Simulation summary

With r2SCAN+D3(BJ), we obtain for wurtzite ZnSe (P63mc) (remark: doubtful: it includes the strain energy of another functional's geometry) an energy relative to the zinc blende structure of 4.65 meV/atom. Calculations on ScZrCu2Ga2 (P-6m2) (on the lattice of YZrCu2Ga2) with PBEsol yield a phonon-limited resistivity at 300 K of 104.9 μΩ cm. With optB88-vdW, we obtain for PbSnSSe (P2/m) a volume of 27.4 Å³/atom. Calculations on CaBePH (P3m1, no. 156) with WC yield a calculated smallest direct gap of 2.102 eV. Calculations on Y$_3$InO (Pm-3m, no. 221) with HSE06 yield a calculated band gap of 0.00 eV. Calculations on SrNi$_2$Sb$_2$ (P-3m1, no. 164) with HSE12s yield a lowest optical phonon at the zone centre (negative if imaginary) of 49.09 cm⁻¹. With r2SCAN+D3(BJ)-ATM, we obtain for RbK2TaSe4 (I-42m) a hole mass (harmonic mean over directions) of 1.317 m_e and a highest zone-centre vibration of the computed cell of 275.2 cm⁻¹. Calculations on LaZrAg2Sb2 (P-3m1) with PBEsol yield a resistivity times mean free path, ρλ (in the basal plane) of 31.48 10⁻¹⁶ Ω m², a resistivity times mean free path, ρλ (along c) of 14.69 10⁻¹⁶ Ω m², a Poisson's ratio (Hill average) of 0.333, a longitudinal speed of sound in a polycrystal of 3.938 km/s, a transverse speed of sound in a polycrystal of 1.972 km/s and an elastic Debye temperature of 231.9 K.